Simulation summary

[r2SCAN+U+rVV10] CoMn2O6 in C2/m: bulk elastic modulus = 76 GPa
[r2SCAN] potassium sodium thorium fluoride KNaThF₆ in P3̄: bulk elastic modulus = 46 GPa
[r2SCAN] intermetallic FePt₃ in Pmmn: bulk elastic modulus = 243 GPa
[r2SCAN] LaB₂C₂ in I4/mcm: bulk elastic modulus = 169 GPa
[r2SCAN] titanium niobium antimonide TiNb₂Sb in P4₂/mmc: bulk elastic modulus = 161 GPa
[r2SCAN] manganese palladium phosphide MnPd₅P in P4/mmm: bulk elastic modulus = 170 GPa
[r2SCAN+rVV10] C18H30O2 in P-1: bulk elastic modulus = 12 GPa
[r2SCAN] calcium zirconium fluoride CaZr₂F₁₀ in C2/c: bulk elastic modulus = 50 GPa
[r2SCAN] CrTi₃(PO₄)₆ in R3: bulk elastic modulus = 55 GPa
[r2SCAN] intermetallic TaCoRhGa in F4̄3m: bulk elastic modulus = 220 GPa
[r2SCAN+U] MgCoCr4O8 in I-4m2: bulk elastic modulus = 192 GPa
[r2SCAN+rVV10] CsSmCdTe3 in Cmcm: bulk elastic modulus = 21 GPa
[r2SCAN] intermetallic VCo₄Pt in P6/mmm: bulk elastic modulus = 198 GPa
[r2SCAN] intermetallic Ba₂MgPt₂ in Immm: bulk elastic modulus = 42 GPa
[r2SCAN] intermetallic RhPd₂Pt₂ in C2/m: bulk elastic modulus = 221 GPa
[r2SCAN] Cs₃GeF₇ in P4/mbm: bulk elastic modulus = 26 GPa
[r2SCAN] intermetallic MgPdPtIn in F4̄3m: bulk elastic modulus = 137 GPa
[r2SCAN] intermetallic LaNiPtZn in R3m: bulk elastic modulus = 91 GPa
[r2SCAN] YSc2MgO in P4/mmm: bulk elastic modulus = 83 GPa
[r2SCAN] sodium neptunium oxide Na₃NpO₄ in Fmmm: bulk elastic modulus = 73 GPa
[r2SCAN] Nd5As4O12Cl3 in P2/c: bulk elastic modulus = 74 GPa
[r2SCAN] lutetium nickel telluride Lu₇Ni₂Te₂ in Imm2: bulk elastic modulus = 69 GPa
[r2SCAN+rVV10] HfSbSe4 in C2/m: bulk elastic modulus = 32 GPa
[r2SCAN] intermetallic ScPd₂Ga₂Sn in P3̄m1: bulk elastic modulus = 95 GPa